DFT results

orthorhombic Ba₂Ge (Pnma) was studied in r²SCAN, where its calculated density equals 4.92 g/cm3, its energy above the convex hull of competing phases equals -67 meV per atom and its E_coh equals 3.29 eV/atom.